Calculated properties

Crystal; Symmetry; Functional; Average electron effective mass [m₀]
Ac2O2(CN2); P-3m1; r2SCAN; 0.55
LiLa2VO6; P-1; r2SCAN; 16.00
TaO2F; Imma; r2SCAN; 0.66
CsKMgH4; Cmcm; r2SCAN; 0.75
Ba2GeTe2S2; P2_1/m; r2SCAN+rVV10; 0.51
SrAg5F8; I-4m2; r2SCAN; 3.80
NaMgAlCl6; P-31c; r2SCAN; 0.53
Mg2MnTe3; Cc; r2SCAN+rVV10; 1.40
RbNbO(SO4)2; Pnma; r2SCAN; 1.80
BiIn2Se4I; Pnma; r2SCAN+rVV10; 0.47
AgVBr6; R-3; r2SCAN+rVV10; 1.00
Ac3O4Br; Cmcm; r2SCAN; 0.38